When Cs2NaNbF6 (Fm-3m) is calculated with r2SCAN meta-GGA, the distance to the convex hull is 17 meV atom⁻¹, the cohesive energy (E_coh) is 4.49 eV atom⁻¹ and the calculated density is 4.70 g/cm^3.
We ran r2SCAN meta-GGA on MgO (P3m1) and found that its energy offset between the first and second valence bands is 0.04 eV.
We ran r2SCAN meta-GGA on Y3Pd2 (P4/mbm) and found that its EFG tensor eigenvalue V_zz for Pd is -5.41 ×10²¹ V/m², its EFG asymmetry parameter η at the Pd site is 0.18, its absolute value of the nuclear quadrupole coupling constant of palladium is 86.4 MHz and its highest pure quadrupole resonance frequency of palladium is 25.7 MHz.
We ran r2SCAN+U on Sr2CoMoO6 (P-1) and found that its net spin moment is 0.00 Bohr magnetons per atom.